First-principles data

At the revPBE level, CdCl2 (#166) (remark: it relaxed far from the starting structure) shows a highest zone-center phonon frequency with LO-TO splitting of 213 cm-1.
According to r²SCAN+D3, stibnite Sb2S3 (#62) has a highest zone-center phonon frequency with LO-TO splitting of 347 cm-1.
According to HSE06+D3, beta-K2CrO4 has a highest zone-center phonon frequency with LO-TO splitting of 1027 cm-1.
According to revPBE, scheelite-type SrMoO4 (I41/a) has a highest zone-center phonon frequency with LO-TO splitting of 875 cm-1.